Simulation summary

At the WC+SOC level, a (001)-oriented face-centered tetragonal In surface (t_film = 6.8 Å) (remark: doubtful: the k-mesh, or the interpolation on it, may be too coarse) shows an average DOS within approximately ±0.2 eV of the Fermi level of 0.437 states/eV per atom.

According to DFT-r2SCAN, FeCoPtNi (Pm, #6) has an average DOS within approximately ±0.4 eV of the Fermi level of 0.786 states/eV per atom, a near-E_F spin polarization of -60.42 % and a maximum spin magnetic moment on a single atom of 3.056 μB.